Simulation summary

orthorhombic NbSi₆Ta₂ in C222, neutral tantalum-on-niobium antisite defect, 36-atom supercell, referenced to the pure elements by WC (remark: doubtful: it includes the strain energy of another functional's geometry) => formation enthalpy 0.24 eV
ReS₈V₃, sheet by rev-vdW-DF2 => valence band maximum below the vacuum level 6.20 eV